DFT results

Calculations on one Fe atom on suspended single-layer 1H-MoSe2 with two vertically aligned Se vacancies, one per face with HSE06+rVV10 on r²SCAN+rVV10 geometries (remark: the same calculation in r2SCAN+rVV10 missed its lab check) yield a binding energy (at its deepest site, against the free atom, positive if bound) of 3.21 eV, an energy relative to the free atom (at the transition state for passing through) of -1.42 eV, an energy relative to an adatom on the pristine sheet (at its deepest site) of -2.47 eV and an energy relative to an adatom on the pristine sheet (at the transition state for passing through) of -0.69 eV.